First-principles data

We ran HSE03 on Sc6As2PSe3 (C2/m) (uniaxially strained by +1.2% along [100]) and found that its density of states within about 0.4 eV of the Fermi level is 0.345 states/eV per atom, its energy relative to the unstrained cell is 1.310 meV/atom and its uniaxial stress, positive in tension is 1.783 GPa.
When Ga (R-3m) (pressurized to 3 GPa) is calculated with DFT (r2SCAN), the density of states within about 0.4 eV of the Fermi level is 0.198 states/eV per atom.